Calculated properties

## Ge2SbPTe6 (Pm)
r2SCAN+rVV10 results
mean distance from Sb to its 6 nearest neighbours: 3.009 Å
mean distance from P to its 6 nearest neighbours: 2.830 Å

## Sc5SbAs3S (Imm2)
r2SCAN meta-GGA results
mean distance from Sb to its 6 nearest neighbours: 2.845 Å